First-principles data

non-crystalline SiAlON (31.9 at.% Si, 7.5 at.% Al, 31.5 at.% O and 29.1 at.% N) was studied in r2SCAN with HSE06's shift (remark: a learned potential made the glass), where its computed E_Tauc equals 5.02 eV and its optical constant n at 633 nm equals 1.792.
non-crystalline Se-Sb (5 at.% Sb, balance Se) was studied in r2SCAN with HSE06's shift (remark: a learned potential made the glass; this method failed a lab check: Tauc gap, between like materials), where its computed E_Tauc equals 1.45 eV.
Within r2SCAN with HSE06's shift, amorphous Si57Mg43 oxide (remark: a learned potential made the glass) is found to have a computed E_Tauc of 5.90 eV and an optical constant n at 633 nm of 1.569.
non-crystalline Si-Te-Ge (31 at.% Te and 20 at.% Ge, balance Si) was studied in r2SCAN with HSE06's shift (remark: a learned potential made the glass; this method failed a lab check: Tauc gap, between like materials), where its computed E_Tauc equals 0.743 eV.
Within r2SCAN with HSE06's shift, non-crystalline Te-Sb-Ga (28 at.% Sb and 19 at.% Ga, balance Te) (remark: a learned potential made the glass; this method failed a lab check: Tauc gap, between like materials) is found to have a computed E_Tauc of 0.721 eV.
amorphous In56Mg21Ga16W7 oxide was studied in r2SCAN with HSE06's shift (remark: a learned potential made the glass), where its computed E_Tauc equals 2.99 eV and its optical constant n at 633 nm equals 2.029.
Within r2SCAN with HSE06's shift, amorphous Si80Zn12P8 oxide (remark: a learned potential made the glass) is found to have a computed E_Tauc of 6.05 eV and an optical constant n at 633 nm of 1.490.
non-crystalline Ge-Se-As-Si (30 at.% Se, 28 at.% As and 12 at.% Si, balance Ge) was studied in r2SCAN with HSE06's shift (remark: a learned potential made the glass; this method failed a lab check: Tauc gap, between like materials), where its computed E_Tauc equals 0.907 eV.
Within r2SCAN with HSE06's shift, amorphous Hf87Si13 oxynitride with 7% N (remark: a learned potential made the glass) is found to have a computed E_Tauc of 4.79 eV and an optical constant n at 633 nm of 2.081.
amorphous Zr53Al47 oxynitride with 10% N was studied in r2SCAN with HSE06's shift (remark: a learned potential made the glass), where its computed E_Tauc equals 4.22 eV and its optical constant n at 633 nm equals 2.071.
non-crystalline Al-Mg-Zr-O (cation ratio Al:Mg:Zr = 80:14:6) was studied in r2SCAN with HSE06's shift (remark: a learned potential made the glass), where its computed E_Tauc equals 5.65 eV and its optical constant n at 633 nm equals 1.714.
non-crystalline IWO (In:W = 81:19) was studied in r2SCAN with HSE06's shift (remark: a learned potential made the glass), where its computed E_Tauc equals 3.20 eV and its optical constant n at 633 nm equals 2.104.